the study of a defect (r²SCAN+rVV10, against HSE06's band edges) gives As on O's site in C6H12O (space group Pc) a ΔHf of the defect at EF = E_VBM + Eg/2 in its most favorable growth limit of 2.12 eV.